formula & space group & theory & average volume per atom [Å^3/atom] \\
\hline
ordered TiGe0.5Si0.5 & #31 & DFT-r2SCAN & 15.3 \\
ZnAl12 & #148 & DFT-r2SCAN & 15.8 \\
Sr4Sm4Ga3AlO16 & P4mm & rev-vdW-DF2 & 13.4 \\
La2Ni3PdSb4 & #115 & DFT-r2SCAN & 21.3 \\
ordered Ga1.5Al0.5O3 & #13 & DFT-HSE06 & 10.2 \\
Ni15Zn12Al2As2 & #166 & DFT-r2SCAN & 12.5 \\
Sc6Pd16Ge7 & #225 & DFT-r2SCAN & 16.3 \\
NaSr3GeSe3 & #217 & r²SCANh & 29.8 \\